Computed values

ωB97X-D3(BJ) run on gaseous WCl5(OH2), name: aquapentachlorotungsten finished: zero-point energy = 0.881 eV
RPBE run on W (No. 229), P_i defect (remark: not checked against measurements; may not be converged with the cell's size) finished: formation energy relative to that of P's most stable site = 4.05 eV
r2SCAN+rVV10//rev-vdW-DF2 run on dissociation of adsorbed CH3CH2CH2CH2 into adsorbed CH3CH2CH2CH and H on Mo(110) (remark: not checked against measurements) finished: reaction energy (each species adsorbed separately) = -0.45 eV
r2SCAN on HSE06 geometries run on alpha-Al2O3 (No. 167), O_i defect, charge +1, spin 1/2, about C1 symmetry, nucleus: O with 1 O at 1.33 Å and 3 Al at 1.90 to 2.08 Å, 1.33 Å from the atom with the most spin finished: quadrupole coupling eQVzz/h of ¹⁷O = -15.0 MHz, net spin on the atom (in its Voronoi cell) = 0.171 electrons
HSE06-D3(BJ)//r2SCAN+rVV10 with a CCSD(T) cluster correction run on SiO2 (amorphous, Si-CH3 coverage 4.1 nm⁻²), etch step (*O)2Si(CH3)2 + HF(g) + H2O(g) → (*O)SiF(CH3)2 + *OH + H2O(g) (HF breaking the Si-O back bond, with H2O as the proton's relay), central Si with r(Si–O) = 1.64, 1.65 Å and r(Si–C) = 1.84, 1.85 Å before reaction, scissile bond 1.65 Å, A_cell = 1.45 nm² (remark: r2SCAN+rVV10 missed its lab check on barriers; a lower adsorbed state, with the proton already passed, may exist; may include the release of crowding strain; one patch of a glass that a learned potential made; one site of one small amorphous model) finished: activation barrier (from the adsorbed state) = 1.54 eV
hybrid DFT (HSE06) run on interstitial H in amorphous In-Zn oxide (In:Zn = 5:1), 174-atom sample no. 1, Fermi level at the conduction band minimum, against ½H2 (remark: a learned potential made the glass; not checked against measurements) finished: formation energy at the most stable site (charge +1) = -1.51 eV, formation energy at the most stable site (charge -1, counting only the hydride at -1) = 0.91 eV
DFT-PBEsol run on Be/Ge co-substituted wurtzite GaN with cation-site fractions of 8.33% Be and 8.33% Ge, fully relaxed Ga40Be4Ge4N48 supercell, one special quasi-random structure (remark: not checked against measurements) finished: longitudinal sound speed along c at open circuit = 8.01 km/s
r2SCAN+rVV10 run on SrF2(111) slab, top Sr atom (originally bonded to 7 F) carrying 2 Me2amd (the surface has 2 F fewer; Me2amd = N,N'-dimethylacetamidinate), 1.29 nm^2 surface supercell finished: Bader charge of the Sr atom = 1.69 e, total Bader charge of the ligands = -1.62 e, outward displacement of the Sr atom = 0.15 Å, length of the Sr atom's shortest bond to the surface = 2.43 Å, number of the Sr atom's remaining bonds to the surface = 5